Computed values

According to HISS, the (010) surface plane of BiSb₃Te₆ (space group P2₁/m, monoclinic) (8.5 Å thick film) has an ionization potential of 5.3 eV.

According to DFT (PBEsol), a free-standing 2D crystal of InAsS₃ has an ionization potential of 5.8 eV.

At the DFT (r2SCAN) level, the (11-20) surface plane of caesium tribromide (space group R-3m, rhombohedral) (9.6 Å thick film) shows an ionization potential of 6.4 eV.

According to MS-PBEl, the (010) surface of B5PAs2Sb2 (space group Imm2) (6.9 Å film) has an ionization potential of 4.9 eV.